L12 Fe3Al by r2SCAN -> total magnetic moment per atom 1.79 μ_B/atom [experimental value: Fe3Al (Fm-3m): saturation moment per atom = 1.3 μB]